{"formula": "trigonal Na2Mg2Zr8Cd3N4", "sg": "P3m1", "xc": "r²SCAN", "net magnetic moment μ [μ_B/atom]": 0.00}
{"formula": "orthorhombic RbTi2O4F", "sg": "Pna2_1", "xc": "HSE06", "ΔEf [eV atom⁻¹]": -3.05}
{"formula": "Ag8Ru8O27", "sg": "C222", "case": "compare: elements", "xc": "LDA", "DFT-LDA atomic volume [A^3/atom]": 11.32, "LDA-calculated formation enthalpy ΔHf at 0 K [eV atom⁻¹]": -0.887, "largest magnetic moment on any atom from DFT-LDA [Bohr magnetons]": 0.00}
{"formula": "rhombohedral Mn3Fe2", "sg": "R-3m", "xc": "r²SCAN", "remark": "the magnetic order is undecided", "largest local moment [Bohr magnetons]": 3.60, "μ0M [T]": 0.00, "magnitude of the spin polarization at the Fermi level [%]": 0.00, "min(E_non-FM) − EFM [meV per magnetic atom]": -49}
{"formula": "MnCo4Al5", "sg": "P4/mmm", "xc": "r²SCAN", "theoretical band gap [eV]": 0.00}
{"formula": "triclinic TiO2", "sg": "P-1", "xc": "r²SCAN", "net magnetic moment μ [μ_B/atom]": 0.00}
{"formula": "orthorhombic Rb3Y3Se4S2", "sg": "Cmcm", "case": "carriers: holes", "xc": "HSE06", "hole mass mh along the lowest-mass direction with the HSE06 hybrid functional [mₑ]": 0.50, "mh* in the heaviest direction (HSE06) [mₑ]": 45.31, "assured hole density-of-states effective mass (HSE06) [mₑ]": 1.51, "HSE06 hole complexity factor": 2.6, "assured hole complexity factor calculated with the HSE06 hybrid functional": 2.6, "min[E_VB1(k) − E_VB2(k)] for the top two valence bands near the VBM (HSE06) [eV]": 0.00}
{"formula": "K4B9C14N5", "sg": "R3", "xc": "r²SCAN", "ΔEf [eV atom⁻¹]": -0.53}
{"formula": "kesterite Cu2CdGeS4", "sg": "I-4", "xc": "HSE06 with spin-orbit coupling", "HSE06 direct–fundamental gap difference including SOC [eV]": 0.00, "Eg(HSE06) − Eg(HSE06+SOC) [eV]": 0.01}
{"formula": "(112)-oriented chalcopyrite BeSiN2 surface", "sg": "I-42d", "xc": "r²SCAN", "γ_surf [J m⁻²]": 3.38}
{"formula": "cubic RbWO3", "sg": "Pm-3m", "xc": "r²SCAN", "shear modulus G [GPa]": 143, "elastic modulus [GPa]": 353}
{"formula": "Ho3Cu3AlSi2", "sg": "P-62m", "case": "(11-21) surface", "xc": "r²SCAN", "γ_surf [J m⁻²]": 1.46}
{"formula": "Ga2TeSe", "sg": "P63mc", "xc": "r²SCAN+rVV10", "net magnetic moment μ [μ_B/atom]": 0.00}
{"formula": "Sm2O3", "sg": "C2/m", "xc": "r²SCAN", "density [g/cm3]": 7.74, "measured": "density = 7.43 g/cm³ (monoclinic)"}
{"formula": "Nb3Cu2Tl2", "sg": "P2/m", "xc": "r²SCAN", "ΔEf [eV atom⁻¹]": 0.09}
{"formula": "trigonal CuTe2", "sg": "P-3m1", "xc": "RPBE", "remark": "on (10−10)", "RPBE potential of zero charge U_PZC [V]": -0.43, "EDL capacitance calculated with the RPBE functional [μF/cm²]": 14.4}